When Ag₃PO₄ (space group P6₃mc) is calculated with DFT (r2SCAN), the magnetization M is 0.00 μB/atom.